First-principles data

calcium zirconate (CaZrO3) (space group #63), (010) face, 10.3-Å-thick slab by DFT (PBEsol) → surface energy 1.57 J/m²
WPt2 (space group Cmcm), (001) surface, 6.8 Å film by EAM (force field) → surface energy 2.05 J/m²
AuGa5Ti6 (space group #71), (001) face, 11.8-Å-thick slab by DFT-LDA (remark: doubtful: it includes the strain energy of another functional's geometry) → surface energy 1.92 J/m²
Cd2Mn3O8 (space group C2/m), (110) surface, 15.1 Å film by PET-OMat-S (machine-learned potential) (remark: not the ground state) → surface energy 1.00 J/m²